Boltzmann equation in r2SCAN+rVV10 predicts that In2Sn3S7 in P2_1/m, No. 11 has an average relative linewidth ⟨Γ/ω⟩ at room temperature from the r2SCAN phonon Boltzmann equation of 15.38 %.
r2SCAN+rVV10 gives Zr3HgO in Pm-3m, No. 221 (remark: the magnetic order is undecided) a largest local moment of 0.20 μ_B, a spontaneous magnetization of 0.00 T, an absolute value of the spin polarization at EF of 0.00 % and an E(lowest non-FM order) − E(FM) of -12 meV per magnetic atom.
DFT-r2SCAN gives the (010) surface of ScGa3N4 in Cm a VBM depth below vacuum of 5.08 eV.
Boltzmann equation in r2SCAN predicts that pseudowollastonite-type SrGeO3 has a Wigner coherence term as a fraction of the total lattice thermal conductivity at room temperature (r2SCAN, Boltzmann transport) of 18.00 %, a κph anisotropy ratio (max/min, 300 K, r2SCAN-BTE) of 1.47, a lowest directional κL at room temperature (r2SCAN, phonon BTE) of 1.90 W/m·K, an average relative linewidth ⟨Γ/ω⟩ at room temperature from the r2SCAN phonon Boltzmann equation of 3.90 % and a mean κ_lat at room temperature obtained by solving the phonon Boltzmann equation with r2SCAN force constants of 2.21 W/m·K.
r2SCAN+rVV10 gives the (21-30) surface of Hf2Sn in P63/mmc a vacuum work function of 4.05 eV.
r2SCAN+rVV10 gives Hg2GeSiAs4 in I-4, No. 82 a magnetic moment per atom of 0.00 μB/atom.
DFT-r2SCAN predicts that Ho2GaSe in Cmcm, No. 63 has a r2SCAN resistivity of a square wire of width 8 nm at room temperature, including any spin-orbit correction of 40.6 μΩ·cm, a Drude relaxation time at room temperature (r2SCAN, with any spin-orbit correction) of 12.6 fs, a phonon-limited resistivity at 77 K from the Ziman formula (r2SCAN, including any spin-orbit correction) of 7.15 μΩ·cm, an unscreened plasma frequency ωp from the r²SCAN functional of 3.20 eV, a temperature coefficient of the phonon-limited resistivity at room temperature (r2SCAN, with any spin-orbit correction) of 0.350 % per K and a resistivity anisotropy ρ_max/ρ_min (r2SCAN, with any spin-orbit correction) of 2.73.
r2SCAN+rVV10 predicts that CdGa4As4S in Cm, No. 8 has an atomic volume of 22.9 A^3/atom.
r2SCAN+U gives Li4Zn(AsO4)2 in P21/c a shear modulus of 32 GPa and a Young's modulus E of 81 GPa.
r2SCAN+rVV10, with independent particles predicts that BaPtBi in P-6m2, No. 187 has a 365 nm k value of the film of 1.72 and a film RI at 365 nm of 2.61.
PBEsol with the coupling to phonons gives Ti4GeN2 in Cmcm, No. 63 a Sommerfeld coefficient of 9.67 mJ/(mol K²).
r2SCAN, from the optical spectrum predicts that Sc5Pt4Ge6 in Immm, No. 71 has a Drude plasma frequency of 2.23 eV.